DFT results

- Bi2GeO5 (space group Cmc21): r2SCAN epitaxial strain on Ge(001) (best simple match) 5.0 %